Computed values

Al3AgNiPt [P3m1, trigonal] by HSE (remark: doubtful) → N(E) within ~0.2 eV of E_F 0.310 states/eV per atom
NiIrO4 [I4_1md, tetragonal], (110) surface, 4.4 Å thick film by GGA-PBEsol → N(E) within ~0.2 eV of E_F 0.565 states/eV per atom, degree of spin polarisation around E_F -10.16 %